DFT results

crystal, symmetry, case, method, result, measured
BaAuAs, P6_3/mmc, "La_Ba center, 1/8 substitution", vdW-DF-cx, theoretical energy separation between the highest filled and lowest empty states 0.000 eV, -
NbPtSSe3, P3m1, "V_Nb⁰ center, supercell size: 24 atoms", r2SCAN, DOS near E_F (about ±0.4 eV) 0.330 states/eV per atom, -
TaW5Nb2C6, Pm, -, PET-OMat-S (machine-learned potential), E_form -0.2 eV per atom, -
rutile-type SiO2, -, "(001) face, 8.1 Å thick film", r2SCAN, ionization potential (IP) 7.1 eV, SiO2 (amorphous): ionisation energy 9.4 eV